Simulation summary

When a substitutional nitrogen impurity (N_O) in amorphous InGaZnO4 prepared by melt quenching at 3 K/ps (at an O site originally bonded to Zn at 1.96 Å, Ga at 2.02 Å, In at 2.19 Å, In at 2.26 Å) is calculated with HISS (remark: a learned potential made the glass; not checked against measurements, and a related check on crystals missed; a single hole may be bound too weakly; one site in one model), the donor level (+/0) below Ec is 1.24 eV, the acceptor level (0/-) below Ec is 1.48 eV, the donor level (+/0) above Ev is 2.16 eV and the acceptor level (0/-) above Ev is 1.92 eV.